Calculated properties

monoclinic Al1 N5 Sc2 Y2 (No. 8) by GGA-PBEsol → formation energy -1.69 eV per atom
monoclinic Hf1 Se1 Te1 (No. 10) by DFT-LDA (remark: doubtful: it includes the strain energy of another functional's geometry) → formation energy -1.05 eV per atom
BiSbSTe2, sheet by SevenNet-l3i5 (machine-learned potential) → formation energy -0.23 eV per atom
Ge1 P3 Si2, atomically thin sheet by GGA-PBE → formation energy -0.11 eV per atom
monoclinic As1 B5 Ga1 Sb5 (No. 8) by MACE-MPA-0 (machine-learned potential) → formation energy 0.32 eV per atom
monoclinic Ge2 S1 Sb2 Se2 Te2 (No. 8) by GGA-PBEsol (remark: doubtful: it includes the strain energy of another functional's geometry) → formation energy -0.11 eV per atom
rhombohedral Ag3 Al4 Ni1 (No. 166) by SevenNet-0 (machine-learned potential) → formation energy -0.12 eV per atom
ordered Al0.375Ga0.625Te0.5Se0.25S0.25, atomically thin sheet by SevenNet-l3i5 (machine-learned potential) → formation energy -0.54 eV per atom
orthorhombic Si2 Ta1 Ti1 (No. 71) by MACE-MPA-0 (machine-learned potential) → formation energy -0.39 eV per atom
monoclinic Mo3 S4 Se2 (No. 8) by DFT-LDA (remark: doubtful: it includes the strain energy of another functional's geometry) → formation energy -0.96 eV per atom
rhombohedral Cd1 Mg1 O6 Sn1 Ti1 (No. 146) by r2SCAN meta-GGA (remark: doubtful: it includes the strain energy of another functional's geometry) → formation energy -2.43 eV per atom
rhombohedral ordered In0.6Al0.4P0.8As0.2 (No. 160) by PET-OMat-S (machine-learned potential) → formation energy -0.35 eV per atom
orthorhombic ordered Sc0.6Al0.4N (No. 71) by GGA-PBEsol (remark: doubtful: it includes the strain energy of another functional's geometry) → formation energy -1.68 eV per atom
alpha-SnO (No. 129) by r2SCAN+rVV10 (remark: doubtful: it includes the strain energy of another functional's geometry) → formation energy -1.50 eV per atom; vs measured: formation enthalpy -67.7 kcal/mol (291 K)
monoclinic O4 Sc1 Ta1 (No. 7) by GGA-PBEsol → formation energy -3.27 eV per atom
cubic ordered Cr6Cd0.5Hg0.5Ge (No. 202) by GGA-PBEsol → formation energy 0.18 eV per atom
tetragonal Co2 Fe1 Ni1 (No. 123) by SevenNet-l3i5 (machine-learned potential) → formation energy 0.01 eV per atom
rhombohedral Bi1 Sb1 Sn1 Te4 (No. 160) by rev-vdW-DF2 → formation energy -0.20 eV per atom
trigonal Mo1 Se1 Te3 Ti1 (No. 156) by GGA-PBE (remark: doubtful: it includes the strain energy of another functional's geometry) → formation energy -0.54 eV per atom
cubic Ge1 Ir1 Mn2 (No. 216) by vdW-DF2 (remark: doubtful: it includes the strain energy of another functional's geometry) → formation energy 0.14 eV per atom
tetragonal ordered Hf0.5Zr0.5N (No. 123) by optB88-vdW (remark: doubtful: it includes the strain energy of another functional's geometry) → formation energy -2.00 eV per atom
FePt2Ni4 (R-3m) by SevenNet-l3i5 (machine-learned potential) → formation energy 0.06 eV per atom
CaCuP (P63/mmc) by GGA-PBE → formation energy -0.88 eV per atom
Si2N2O (Cmc21) by GGA-PBEsol (remark: doubtful: it includes the strain energy of another functional's geometry) → formation energy -1.66 eV per atom; vs measured: formation enthalpy -925 kJ/mol (sinoite, 298.15 K)